Relaxed structures from a DFT study of the etch step (*Ge)2(*GeI)GeI + H(g) → Ge-H-Ge, with the radical bridging the two atoms whose bond has parted (H• breaking the Ge-Ge back bond) on Ge(100)-(2×1), with one I on each dimer atom

They can include metastable forms and reference structures, such as a clean host or a free molecule. Learned potentials proposed many of the starting structures, and made any amorphous part.

A slab (Ge56H17I8, net moment 1 μB), relaxed in r2SCAN+rVV10 with the first 32 atoms held:
81
Lattice="11.3135 0 0 0 11.3135 0 0 0 27.5" pbc="T T F"
H 3.677 0.849 6.007
H 9.331 0.846 6
H 4.808 1.98 6.007
H 10.467 1.982 6
H 0.846 3.674 6
H 6.505 3.677 6.007
H 1.982 4.811 6
H 7.637 4.808 6.007
H 3.674 6.503 6
H 9.334 6.505 6.007
H 4.811 7.639 6
H 10.465 7.637 6.007
H 0.849 9.334 6.007
H 6.503 9.331 6
H 1.98 10.465 6.007
H 7.639 10.467 6
Ge 2.828 0 6.937
Ge 8.485 0 6.937
Ge 0 2.828 6.937
Ge 5.657 2.828 6.937
Ge 2.828 5.657 6.937
Ge 8.485 5.657 6.937
Ge 0 8.485 6.937
Ge 5.657 8.485 6.937
Ge 1.414 1.414 8.352
Ge 7.071 1.414 8.352
Ge 4.243 4.243 8.352
Ge 9.899 4.243 8.352
Ge 1.414 7.071 8.352
Ge 7.071 7.071 8.352
Ge 4.243 9.899 8.352
Ge 9.899 9.899 8.352
Ge 11.294 0.02 9.748
Ge 0.02 5.637 9.748
Ge 5.637 5.676 9.75
Ge 5.676 11.294 9.75
Ge 2.808 2.849 9.767
Ge 8.506 2.807 9.767
Ge 2.85 8.464 9.767
Ge 8.463 8.506 9.767
Ge 4.251 1.408 11.092
Ge 7.062 4.249 11.092
Ge 9.906 7.062 11.089
Ge 1.407 9.908 11.089
Ge 9.91 1.402 11.246
Ge 1.403 4.254 11.246
Ge 4.256 7.061 11.248
Ge 7.058 9.909 11.248
Ge 2.829 0 12.461
Ge 5.657 2.828 12.468
Ge 8.484 5.656 12.461
Ge 0 8.485 12.458
Ge 8.485 -0.001 12.702
Ge 0 2.828 12.701
Ge 2.829 5.657 12.702
Ge 5.657 8.485 12.708
Ge 1.505 1.372 14.005
Ge 7.028 1.5 14.013
Ge 4.285 4.156 14.013
Ge 9.808 4.284 14.005
Ge 7.161 7.023 14.009
Ge 1.371 7.163 14.004
Ge 9.943 9.807 14.003
Ge 4.153 9.948 14.009
Ge 5.181 0.473 15.213
Ge 6.132 5.184 15.212
Ge 10.84 6.128 15.196
Ge 0.474 10.842 15.196
Ge 3.406 2.256 15.322
Ge 7.908 3.401 15.322
Ge 9.066 7.91 15.321
Ge 2.248 9.06 15.321
I 10.945 0.454 17.379
I 0.368 5.202 17.379
I 5.345 6.168 17.407
I 5.967 10.797 17.406
I 3.199 2.575 17.819
I 8.113 3.079 17.819
I 8.877 8.22 17.818
I 2.435 8.749 17.818
H 5.657 8.491 18.667

A slab (Ge56H17I8, net moment 1 μB), relaxed in r2SCAN+rVV10 with the first 32 atoms held:
81
Lattice="11.3135 0 0 0 11.3135 0 0 0 27.5" pbc="T T F"
H 3.677 0.849 6.007
H 9.331 0.846 6
H 4.808 1.98 6.007
H 10.467 1.982 6
H 0.846 3.674 6
H 6.505 3.677 6.007
H 1.982 4.811 6
H 7.637 4.808 6.007
H 3.674 6.503 6
H 9.334 6.505 6.007
H 4.811 7.639 6
H 10.465 7.637 6.007
H 0.849 9.334 6.007
H 6.503 9.331 6
H 1.98 10.465 6.007
H 7.639 10.467 6
Ge 2.828 0 6.937
Ge 8.485 0 6.937
Ge 0 2.828 6.937
Ge 5.657 2.828 6.937
Ge 2.828 5.657 6.937
Ge 8.485 5.657 6.937
Ge 0 8.485 6.937
Ge 5.657 8.485 6.937
Ge 1.414 1.414 8.352
Ge 7.071 1.414 8.352
Ge 4.243 4.243 8.352
Ge 9.899 4.243 8.352
Ge 1.414 7.071 8.352
Ge 7.071 7.071 8.352
Ge 4.243 9.899 8.352
Ge 9.899 9.899 8.352
Ge 11.294 0.02 9.743
Ge 5.64 5.677 9.741
Ge 2.805 2.848 9.756
Ge 8.507 2.803 9.774
Ge 0.021 5.636 9.759
Ge 2.853 8.458 9.771
Ge 8.462 8.505 9.759
Ge 5.68 11.297 9.761
Ge 4.239 1.425 11.099
Ge 7.058 4.263 11.097
Ge 9.895 7.067 11.092
Ge 1.402 9.907 11.083
Ge 1.414 4.238 11.247
Ge 4.267 7.048 11.248
Ge 9.917 1.398 11.251
Ge 7.067 9.901 11.25
Ge 2.815 0.005 12.453
Ge 5.652 2.845 12.465
Ge 8.475 5.668 12.475
Ge 11.288 8.506 12.452
Ge 0.012 2.815 12.711
Ge 2.851 5.632 12.689
Ge 5.672 8.47 12.709
Ge 8.492 11.306 12.701
Ge 1.363 7.154 13.934
Ge 1.514 1.356 14.035
Ge 7.017 1.509 13.975
Ge 9.813 4.283 13.989
Ge 9.944 9.811 14.035
Ge 4.153 9.94 13.966
Ge 7.156 7.015 14.059
Ge 3.906 4.527 14.654
Ge 5.198 0.453 15.174
Ge 10.864 6.113 15.184
Ge 0.508 10.805 15.227
Ge 7.927 3.367 15.297
Ge 6.169 5.172 15.318
Ge 9.09 7.897 15.339
Ge 2.276 9.012 15.266
Ge 3.421 2.216 15.373
H 3.09 5.281 15.741
I 6.112 10.753 17.291
I 0.362 5.143 17.366
I 11.151 0.295 17.508
I 8.253 2.893 17.747
I 5.74 5.957 17.684
I 2.634 8.557 17.712
I 8.995 8.244 17.839
I 3.23 2.427 17.894

A slab (Ge56H17I8), relaxed in r2SCAN+rVV10 with the first 32 atoms held:
81
Lattice="11.3135 0 0 0 11.3135 0 0 0 25" pbc="T T F"
H 3.677 0.849 6.007
H 9.331 0.846 6
H 4.808 1.98 6.007
H 10.467 1.982 6
H 0.846 3.674 6
H 6.505 3.677 6.007
H 1.982 4.811 6
H 7.637 4.808 6.007
H 3.674 6.503 6
H 9.334 6.505 6.007
H 4.811 7.639 6
H 10.465 7.637 6.007
H 0.849 9.334 6.007
H 6.503 9.331 6
H 1.98 10.465 6.007
H 7.639 10.467 6
Ge 2.828 0 6.937
Ge 8.485 0 6.937
Ge 0 2.828 6.937
Ge 5.657 2.828 6.937
Ge 2.828 5.657 6.937
Ge 8.485 5.657 6.937
Ge 0 8.485 6.937
Ge 5.657 8.485 6.937
Ge 1.414 1.414 8.352
Ge 7.071 1.414 8.352
Ge 4.243 4.243 8.352
Ge 9.899 4.243 8.352
Ge 1.414 7.071 8.352
Ge 7.071 7.071 8.352
Ge 4.243 9.899 8.352
Ge 9.899 9.899 8.352
Ge 2.816 2.842 9.746
Ge 2.855 8.466 9.749
Ge 11.291 0.023 9.765
Ge 8.507 2.811 9.754
Ge -0.001 5.642 9.759
Ge 5.639 5.678 9.761
Ge 8.468 8.503 9.758
Ge 5.686 11.281 9.773
Ge 4.251 1.423 11.095
Ge 7.096 4.261 11.093
Ge 9.884 7.081 11.118
Ge 1.431 9.901 11.083
Ge 1.385 4.207 11.207
Ge 4.246 7.082 11.243
Ge 9.886 1.42 11.253
Ge 7.095 9.881 11.274
Ge 2.833 0.008 12.464
Ge 5.688 2.848 12.457
Ge 8.479 5.66 12.516
Ge 0.004 8.511 12.461
Ge 2.761 5.664 12.613
Ge 8.492 0.013 12.735
Ge 0.003 2.808 12.714
Ge 5.682 8.456 12.734
Ge 4.139 4.096 13.851
Ge 1.422 1.267 14.04
Ge 6.997 1.507 14.034
Ge 9.866 4.311 14.023
Ge 1.326 7.11 13.972
Ge 10.011 9.865 14.04
Ge 4.218 9.984 13.978
Ge 7.122 6.965 14.112
Ge 3.279 2.286 15.187
H 4.996 4.792 15.161
Ge 9.005 8.012 15.21
Ge 2.427 8.892 15.188
Ge 5.103 0.56 15.299
Ge 8.097 3.266 15.325
Ge 10.77 6.216 15.306
Ge 0.632 10.657 15.379
Ge 6.532 5.186 15.843
I 3.525 7.85 17.226
I 9.233 2.115 17.265
I 2.731 3.322 17.412
I 8.308 8.966 17.433
I 5.418 0.277 17.784
I 11.107 5.917 17.788
I 0.634 10.943 17.9
I 6.594 5.433 18.379
